* Ga3Al5As8 (Pm), Cd substituting for Al (site 2 of 5), 1 in 10: LDA (remark: doubtful: it includes the strain energy of another functional's geometry) substitution energy E$_{sub}$ 1.61 eV
* rhombohedral MgTe (magnesium telluride) (R-3m, rhombohedral), Mg-site Cd, 1 out of 14: rSCAN (remark: doubtful: it includes the strain energy of another functional's geometry) substitution energy E$_{sub}$ 1.06 eV
* SnSi6Ge7 (Cm), C substituting for Ge (site 7 of 7), 1 in 21: PBEsol substitution energy E$_{sub}$ 1.34 eV
* Hf3Ti2Ge3 (P63/mcm), Bi substituting for Ge, 1 in 12: GAM (remark: doubtful: it includes the strain energy of another functional's geometry) substitution energy E$_{sub}$ 2.49 eV